Within PBEsol, a sheet of WMoTe4 is found to have a length of lattice vector a of 3.422 angstrom, a b of 6.263 angstrom, a mean NN distance of 2.726 angstrom, a thickness t measured between outermost atomic centres of 4.143 angstrom, a minimum first-shell distance around W of 2.689 angstrom and a longest W–X distance (X = first-shell neighbor) of 2.834 angstrom.
Within r2SCAN, Ti4VCN4 (Immm, no. 71) is found to have a length of lattice vector a of 2.990 angstrom, a b of 4.215 angstrom, a cell length c of 14.99 angstrom, a density of 5.456 g/cm^3, a mean NN distance of 2.104 angstrom and a minimum first-shell distance around Ti of 2.094 angstrom.
Within PBE, α-MoSi2 (I4/mmm) (+1% biaxial strain in the (110) plane) is found to have a length of lattice vector a of 3.226 angstrom, a cell length c of 7.949 angstrom, a density of 6.107 g/cm^3, a mean NN distance of 2.617 angstrom, a minimum first-shell distance around Si of 2.617 angstrom and a longest Si–X distance (X = first-shell neighbor) of 2.668 angstrom. In the lab, unstrained MoSi2 (C11b, I4/mmm) shows a = 3.19, c = 7.83 Å. In the lab, unstrained MoSi2 (I4/mmm) shows a density of 6.27 g/cm³.
Ta3Nb2VN6 (P-6) was studied in PBE, where its length of lattice vector a equals 5.194 angstrom, its cell length c equals 5.760 angstrom, its density equals 10.66 g/cm^3, its mean NN distance equals 2.075 angstrom, its minimum first-shell distance around N equals 2.036 angstrom and its longest N–X distance (X = first-shell neighbor) equals 2.175 angstrom.
Within PBE, In2GaAlO6 (R3, no. 146) is found to have a length of lattice vector a of 5.290 angstrom, a cell length c of 13.94 angstrom, a density of 6.226 g/cm^3, a mean NN distance of 1.996 angstrom, a minimum first-shell distance around Al of 1.948 angstrom and a longest Al–X distance (X = first-shell neighbor) of 1.984 angstrom.
Ta5NbN3 (Cm, no. 8) (+1% (001) biaxial strain) was studied in r2SCAN, where its length of lattice vector a equals 5.343 angstrom, its b equals 9.282 angstrom, its cell length c equals 4.902 angstrom, its density equals 14.20 g/cm^3, its mean NN distance equals 2.156 angstrom and its minimum first-shell distance around Ta equals 2.148 angstrom.
Within PBE+D3(BJ), TiMo2VTe8 (Pm, no. 6) is found to have a length of lattice vector a of 6.435 angstrom, a b of 3.441 angstrom, a cell length c of 12.98 angstrom, a density of 7.576 g/cm^3, a mean NN distance of 2.710 angstrom and a β (conventional cell) of 90.68 deg.
Within r²SCAN+rVV10, ScPbPI2 (P-6m2, no. 187) is found to have a length of lattice vector a of 4.304 angstrom, a cell length c of 12.26 angstrom, a density of 4.534 g/cm^3 and a mean NN distance of 2.944 angstrom.
LaNdCuO4 (I4mm, no. 107) was studied in PBEsol, where its length of lattice vector a equals 3.928 angstrom, its cell length c equals 12.07 angstrom, its density equals 7.321 g/cm^3 and its mean NN distance equals 2.162 angstrom.
WMo3 (Pmma, no. 51) was studied in PBEsol, where its length of lattice vector a equals 3.135 angstrom, its b equals 4.435 angstrom, its cell length c equals 8.872 angstrom, its density equals 12.70 g/cm^3, its mean NN distance equals 2.713 angstrom and its minimum first-shell distance around W equals 2.715 angstrom.
Ge2SSe (Pm) (+3% biaxial strain in the (001) plane) was studied in r²SCAN+rVV10, where its length of lattice vector a equals 4.623 angstrom, its b equals 7.640 angstrom, its cell length c equals 10.62 angstrom, its density equals 4.538 g/cm^3, its mean NN distance equals 2.471 angstrom and its minimum first-shell distance around S equals 2.414 angstrom.
Within PBEsol, ZnSnO3 (C2/m) is found to have a length of lattice vector a of 12.87 angstrom, a b of 3.240 angstrom, a cell length c of 6.065 angstrom, a density of 6.284 g/cm^3, a mean NN distance of 1.961 angstrom and a β (conventional cell) of 104.0 deg.